SiC (space group No. 186), Al interstitial at the Si-core 30° basal Shockley partial dislocation, 4H polytype, Burgers vector 1/3⟨1-100⟩, line along ⟨11-20⟩, glide plane (0001), core structure: glide set, with its core atoms paired along the line, one defect per 12.3 Å of line; dielectric-dependent r2SCAN hybrid on r2SCAN geometries (remark: the same calculation in r2SCAN missed its lab check in Si); binding energy to the dislocation in charge state +3 (positive = attractive): 1.31 eV
GaAs (space group No. 216), N_As at the Ga core of the 30° Shockley partial dislocation, Burgers vector 1/6⟨112⟩, line along ⟨110⟩, glide plane (111), core structure: glide set, with its core atoms paired along the line, one defect per 16.0 Å of line; dielectric-dependent r2SCAN hybrid on r2SCAN geometries (remark: the same calculation in r2SCAN missed its lab check in Si); binding energy to the dislocation in charge state 0 (positive = attractive): 0.46 eV